Computed values

Crystal, System, Functional, Remark, Result
a free-standing (001) film of 6 cation layers cut from monoclinic (P21/c) ZrO2, with 2 × (O added as a peroxide) on each face per 27 Å² cell, r²SCAN+rVV10, the same calculation in HSE06 missed its lab check; the k-mesh can miss a band edge, ionization energy from the bulk VBM averaged over both surfaces 8.81 eV
"freestanding HfO2 membrane with (100) faces and 6 cation layers, derived from the monoclinic P21/c polymorph", "1 × (O → 2 F) per face per cell, cell area 27 Å²", r²SCAN+rVV10, the same calculation in HSE06 missed its lab check; the k-mesh can miss a band edge, ionization energy from the bulk VBM averaged over both surfaces 9.11 eV
free-standing (101) slab of tetragonal (P42/nmc) Hf0.5Zr0.5O2 with 5 cation layers, "top and bottom each with 4 extra O as peroxide per 45 Å² cell, alternating atomic layers of Hf and Zr, (hkl) in the 3.6 × 3.6 × 5.2 Å setting", one-shot HSE06 on r²SCAN+rVV10 orbitals and geometries, this method missed its lab check; it may have no barrier to the lower form; only metastable; the k-mesh can miss a band edge, "IP (bulk VBM, higher-vacuum-level side) 8.98 eV; depth of the bulk valence band maximum below the lower of the two surface vacuum levels 8.52 eV"